individual O atom on the (100) surface of Nb
functional: r²SCAN+rVV10
d_min(adatom–Nb) at the saddle point of the lowest-energy hopping path: 1.96 Å
height h at the TS of the most favorable hop, above the top atom of the clean surface: 1.23 Å
Bader charge at the transition state for the most favourable hop: -1.19 e
unsigned Hirshfeld spin moment of the adatom in the transition state for the easiest hop: 0.00 Bohr magnetons